Q: What does r2SCAN+rVV10 give for ZnAl6As4Se4 (space group F-43m)?
A: The E_f is -0.75 eV atom⁻¹.

Q: What does r²SCAN give for TiSi5N8 (space group Pm)?
A: The total magnetic moment per atom is 0.00 μB per atom.

Q: What does r²SCAN give for BaAc2Al2TiO9 (space group #65)?
A: The calculated E_gap is 2.90 eV.

Q: What does r²SCAN give for Pt27Cu5 (space group #123)?
A: The shear modulus G is 79 GPa and the modulus of elasticity is 214 GPa.

Task: estimate the r2SCAN+rVV10 result for Na2H4TeO6 (space group C2/m).
Answer: V/N 10.0 A^3/atom

Task: estimate the r2SCAN+rVV10 result for SbTe5 (space group P2/m).
Answer: V/N 31.7 A^3/atom

Task: estimate the HSE06 result for yttrium scandate (space group #185).
Answer: calculated min. direct gap 4.89 eV, calculated fundamental gap including spin–orbit effects 4.88 eV, volumetric mass density 4.54 g/cm3 and formation energy with respect to competing phases 26 meV/atom
Measurements on YScO3 (perovskite, Pnma) find a density of 4.931 g/cm³ (from unit-cell volume). Measurements on YScO3 (phase not stated) find a band gap of 5.8 eV (film, co-sputtered on Ge).

Q: What does r2SCAN+rVV10 give for Zn3InAl5Se12 (space group #5)?
A: The E_f is -0.92 eV atom⁻¹.

Q: What does r²SCAN give for V4Os (space group #87)?
A: The V/N is 13.2 A^3/atom.

Task: estimate the r²SCAN result for Ag4Cd2Al3 (space group #160).
Answer: incompressibility 92 GPa

Task: estimate the HSE06 result for AgTh2Nb3O12 (space group #15).
Answer: calculated E_gap 4.30 eV

Task: estimate the r²SCAN result for the (12-32) surface of Ba4Ag3Si20 (space group R3c).
Answer: specific surface energy 0.90 J m-2

Task: estimate the r²SCAN result for MnNi (space group I41/amd).
Answer: majority-minus-minority spin polarisation of the current 0.00 %, smallest principal plasma frequency 2.85 eV, ħω_p (largest principal component) 4.36 eV, product of bulk resistivity and electron mean free path 16.2 10⁻¹⁶ Ω m², (ρλ)_min (best transport axis) 11.2 10⁻¹⁶ Ω m² and resistivity × electron MFP, worst axis 20.8 10⁻¹⁶ Ω m²

Task: estimate the HSE06 result for Na3Li(C2O4)2 (space group #2).
Answer: calculated E_gap 4.92 eV

Task: estimate the r2SCAN+rVV10 result for ordered SnTe0.125S0.875 (space group #146).
Answer: incompressibility 28 GPa

Task: estimate the r²SCAN result for a neutral Ir vacancy in Ir2Ga (space group P2/m) (Ir-rich).
Answer: E_form 1.10 eV

Task: estimate the the study of doping limits (r2SCAN, against HSE06's band edges) result for wurtzite-kesterite Ag2ZnSiS4.
Answer: E_pin(p-type) − E_VBM 0.30 eV, n-type doping limit below the conduction band minimum 1.17 eV and doping limit (lesser of n-type and p-type) 0.30 eV

Task: estimate the r²SCAN result for Ni2Ga2Sb (space group P3m1).
Answer: volumetric mass density 8.18 g/cm3, E_coh 3.70 eV atom⁻¹ and DOS at the Fermi level 0.501 per eV per atom

Q: What does r2SCAN+rVV10 give for Li2VS2 (space group P-3m1)?
A: The total magnetic moment per atom is 0.00 μB per atom.

Q: What does r²SCAN give for Ir9Zn5GaSi3 (space group #187)?
A: The V/N is 13.7 A^3/atom.

Q: What does r²SCAN give for the (110) surface of D022 HfGa3?
A: The work function Φ is 4.21 eV.

Task: estimate the r²SCAN result for the (20-25) surface of Ta2MnCo3 (space group #166).
Answer: specific surface energy 2.82 J m-2

Q: What does r2SCAN+rVV10 give for LiTlZnO3 (space group #20)?
A: The V/N is 12.7 A^3/atom.

Task: estimate the r²SCAN result for the (111) surface of Cs4Na2La2H3F9 (space group #221) (remark: may be polar).
Answer: specific surface energy 0.48 J m-2

Task: estimate the r²SCAN result for Co4PdGa2Al3 (space group #123).
Answer: volumetric mass density 7.72 g/cm3, formation energy with respect to competing phases 29 meV/atom, E_coh 4.41 eV atom⁻¹ and DOS at the Fermi level 0.32 per eV per atom

Task: estimate the r²SCAN result for MnPd2 (space group #62).
Answer: V/N 14.9 A^3/atom

Q: What does r²SCAN give for LaZrAs2 (space group R-3m)?
A: The volumetric mass density is 6.48 g/cm3, the formation energy with respect to competing phases is 31 meV/atom, the E_coh is 5.39 eV atom⁻¹ and the DOS at the Fermi level is 0.44 per eV per atom.

Task: estimate the r²SCAN result for LiGaSe2 (space group Pna21).
Answer: volumetric mass density 4.15 g/cm3, formation energy with respect to competing phases -81 meV/atom and E_coh 3.42 eV atom⁻¹
As measured, it has a density of 4.24 g/cm³ (single crystal, calculated from X-ray cell).

Q: What does HSE06 give for Ba2CdAs2 (space group #62)?
A: The calculated min. direct gap is 0.91 eV.

Task: estimate the r²SCAN result for Ti4Au4C3 (space group #166).
Answer: modulus of elasticity 185 GPa

Task: estimate the r²SCAN result for the (211) surface of BaMg4Ga (space group Pmma).
Answer: work function Φ 3.24 eV

Q: What does r²SCAN give for the (10-14) surface of Ag2Ta4O11 (space group #167)?
A: The specific surface energy is 1.14 J m-2.